Q: What does BEEF-vdW give for FrNa2LiCu2P2 in C2/m, No. 12 (remark: doubtful: it includes the strain energy of another functional's geometry)?
A: The mixing energy relative to FrNa2Cu3P2 and FrNa2Li3P2 in the R-3m structure is -26.45 meV per atom.